Simulation summary

At the DD-PBE0 + transition-state theory with r²SCAN prefactors level, an O vacancy in amorphous Sn-Zn oxide (Sn:Zn = 1:1) (mean over sites) (remark: a learned potential made the glass; not checked against measurements; in r2SCAN it would probably ionise first at most sites; a larger cell would probably lower r2SCAN's barrier at most sites) shows a log10 rate constant (s⁻¹) at 100 °C for the lowest-barrier vacancy migration step, q = 0 of -8.2, a log10 rate constant (s⁻¹) at 250 °C for the lowest-barrier vacancy migration step, q = 0 of -2.0 and a log10 rate constant (s⁻¹) at 400 °C for the lowest-barrier vacancy migration step, q = 0 of 1.5.
At the HSE06 + transition-state theory with r²SCAN prefactors level, hydrogen interstitial (H_i) in a-In-Si-Zn-O with In:Si:Zn = 3:1:2 (average over sites) (remark: a learned potential made the glass; not checked against measurements; in r2SCAN it would probably ionise first at some sites; a larger cell would probably lower r2SCAN's barrier at some sites) shows a log10 k_hop(100 °C) in s⁻¹, minimum-Ea transfer of H from a metal cation to a lattice oxygen giving OH, charge state -1 of 0.4, a log10 k_hop(250 °C) in s⁻¹, minimum-Ea transfer of H from a metal cation to a lattice oxygen giving OH, charge state -1 of 4.0 and a log10 k_hop(400 °C) in s⁻¹, minimum-Ea transfer of H from a metal cation to a lattice oxygen giving OH, charge state -1 of 6.1.
At the HSE06 (relaxed in HSE06) + transition-state theory with r²SCAN prefactors level, missing oxygen atom in amorphous In-Ga-Zn oxide with In, Ga and Zn in the atomic ratio 2:1:3 (average over sites) (remark: a learned potential made the glass; not checked against measurements) shows a log10 rate constant (s⁻¹) at 100 °C for the lowest-barrier vacancy migration step, q = +2 of 4.5 and a log10 rate constant (s⁻¹) at 250 °C for the lowest-barrier vacancy migration step, q = +2 of 6.9.
According to r²SCAN + transition-state theory, an interstitial N₂ molecule in amorphous In-Ga-Zn oxide (In:Ga:Zn = 4:2:3) (mean over sites next to voids) (remark: a learned potential made the glass; not checked against measurements; a lower hop is often missed; one hop doesn't show how mobile it is) has a log10 of the hop frequency (s⁻¹) of N₂ over its lowest migration barrier at 100 °C, q = 0 of -13.3, a log10 of the hop frequency (s⁻¹) of N₂ over its lowest migration barrier at 250 °C, q = 0 of -5.9 and a log10 of the hop frequency (s⁻¹) of N₂ over its lowest migration barrier at 400 °C, q = 0 of -1.8.
According to r²SCAN + transition-state theory, fluorine interstitial (F_i) in a-In-Ga-Zn-O with In:Ga:Zn = 3:2:1 (average over sites) (remark: a learned potential made the glass; not checked against measurements; a lower hop is often missed; one hop doesn't show how mobile it is) has a log10 Γ for the lowest-barrier hop of F to another site, Γ in s⁻¹, q = -1, 100 °C of 0.3, a log10 Γ for the lowest-barrier hop of F to another site, Γ in s⁻¹, q = -1, 250 °C of 3.9 and a log10 Γ for the lowest-barrier hop of F to another site, Γ in s⁻¹, q = -1, 400 °C of 5.9.
At the HSE06 (relaxed in HSE06) + transition-state theory with r²SCAN prefactors level, substitutional hydrogen on an oxygen site, H_O, in amorphous indium tin zinc oxide (In:Sn:Zn = 4:1:1) (average over sites) (remark: a learned potential made the glass; not checked against measurements; in r2SCAN it would probably ionise first at some sites) shows a log₁₀ Γ (Γ in s⁻¹), minimum-barrier H hop between metal sites, charge +1, T = 100 °C of -6.9, a log₁₀ Γ (Γ in s⁻¹), minimum-barrier H hop between metal sites, charge +1, T = 250 °C of -1.2 and a log₁₀ Γ (Γ in s⁻¹), minimum-barrier H hop between metal sites, charge +1, T = 400 °C of 2.0.
At the HISS + transition-state theory with r²SCAN prefactors level, missing oxygen atom in amorphous In-Ga-Zn oxide with In, Ga and Zn in the atomic ratio 3:1:2 (average over sites) (remark: a learned potential made the glass; not checked against measurements; only 9 of 28 sites gave a value; in r2SCAN it would probably ionise first at most sites; a larger cell would probably lower r2SCAN's barrier at most sites) shows a log10 rate constant (s⁻¹) at 100 °C for the lowest-barrier vacancy migration step, q = 0 of -15.2, a log10 rate constant (s⁻¹) at 250 °C for the lowest-barrier vacancy migration step, q = 0 of -6.8 and a log10 rate constant (s⁻¹) at 400 °C for the lowest-barrier vacancy migration step, q = 0 of -2.1.
At the HISS + transition-state theory with r²SCAN prefactors level, oxygen interstitial defect in a-In-Zn-O, In/Zn = 1/5 (average over sites) (remark: a learned potential made the glass; not checked against measurements; it may sooner change its charge at most sites; a lower hop is often missed) shows a log10(rate/s⁻¹) of the lowest-barrier onward hop of the spare oxide ion, q = -2, T = 100 °C of -2.8, a log10(rate/s⁻¹) of the lowest-barrier onward hop of the spare oxide ion, q = -2, T = 250 °C of 1.7 and a log10(rate/s⁻¹) of the lowest-barrier onward hop of the spare oxide ion, q = -2, T = 400 °C of 4.2.